Computed values

1. α-cristobalite SiO2(101) with 4.9 single silanols per nm², reaction O-H* + SiMe3(OEt) → O-SiMe2(OEt)* + CH4 (first ligand exchange), 1.63 nm² cell: RPBE//r2SCAN+rVV10 (remark: r2SCAN+rVV10 missed its lab check on barriers) activation barrier from the adsorbed state 2.14 eV, transition-state energy relative to the separated reactants 2.17 eV, activation energy of the reverse reaction starting from the adsorbed products 3.20 eV, E_a,overall incl. desorption (largest energy increase from any state to a later one) 2.17 eV
2. amorphous Si3N4 with 4.3 NH2 and 4.3 NH per nm², reaction N-H* + AsH3 → N-AsH2* + H2, 1.16 nm² cell: rev-vdW-DF2//r2SCAN+rVV10 (remark: r2SCAN+rVV10 missed its lab check on barriers; its edge-sharing tetrahedra may be unusually reactive; one patch of a glass that a learned potential made; the saddle covers only part of the step; the slab has a lower form) E_a from the adsorbed state 2.17 eV, transition-state energy relative to the separated reactants 1.85 eV
3. Si(100) (2×1) reconstructed surface with every dimer atom capped by one H, reaction MoO2Br2 → MoOBr2(H)* + O* (in which its Mo-O bond parts, with what it took from the surface in brackets), surface cell area 1.18 nm²: rev-vdW-DF2//r2SCAN+rVV10 (remark: r2SCAN+rVV10 missed its lab check on barriers) E_a from the adsorbed state 0.83 eV, transition-state energy relative to the separated reactants 0.42 eV, largest E_a from a path minimum 1.02 eV
4. H/Ge(110) surface, H-covered everywhere but the reaction site, reaction Si2H6(g) → Si2H5* + H* (dissociative adsorption) at two bonded surface atoms (bare Ge and bare Ge), 1.36 nm² supercell: HSE06-D3(BJ)//r2SCAN+rVV10 with a CCSD(T) cluster correction (remark: r2SCAN+rVV10 missed its lab check on barriers) activation barrier from the adsorbed state 0.83 eV, transition-state energy relative to the separated reactants 0.31 eV, reverse barrier 2.14 eV, energetic span δE, max(E_j − E_i) with state j after state i 0.83 eV